| Compound | Symmetry | System | Method | Result |
|---|---|---|---|---|
| IrF$_{4}$ (010) surface | Fdd2, #43 | 16.7 Å film | PET-OMat-S (machine-learned potential) | surface energy σ 0.60 J m-2 |
| TbNiSb$_{2}$ | P4/nmm, #129 | - | MACE-MPA-0 (machine-learned potential) | average volume per atom 22.6 A^3/atom |